Computed values

compound  symmetry  method  V local moment [μ_B]  Se local moment [μ_B]
ZnV2Se4  I41/amd, tetragonal  r2SCAN  1.92  -0.09